Calculated properties

| crystal | symmetry | case | functional | result |
|---|---|---|---|---|
| YSiGe | P63/mmc | - | PET-OMAD-S (machine-learned potential) | elastic constant C11 100.7 GPa; elastic constant C12 113.2 GPa; elastic constant C13 35.93 GPa; elastic constant C33 130.9 GPa; elastic constant C44 31.37 GPa |
| hexagonal TaSnSe2 | P6_3/mmc | - | SevenNet-l3i5 (machine-learned potential) | volume 23.9 Å³ per atom |
| IrB | Cmcm | +1.5% biaxial strain in the (010) plane | GGA-PBEsol | density of states within about 0.2 eV of the Fermi level 0.112 states/eV per atom; energy relative to the unstrained cell 8.823 meV/atom; mean in-plane stress, positive in tension 8.331 GPa |
| trigonal TaPt4SSe9 | P3m1 | - | r2SCAN+rVV10 | density 8.644 g/cm³; mean distance to the nearest neighbour 2.515 Å; lattice constant a 3.668 Å; lattice constant c 28.10 Å; mean distance from the Ta site to its 6 nearest neighbours 2.580 Å |